- TaRuO4 in P2_1/c, [001] axis strained uniaxially by +3.6%: GGA-PBEsol V/N 10.2 Å³ per atom
- BiS3 in R3m: PBE+D4 V/N 24.1 Å³ per atom
- Ag6AlSb in Pmm2: PET-OMAD-S (machine-learned potential) V/N 17.4 Å³ per atom
- GeTi3O8 in R3m, under biaxial strain of +2.4% in the (0001) plane: DFT-LDA V/N 23.1 Å³ per atom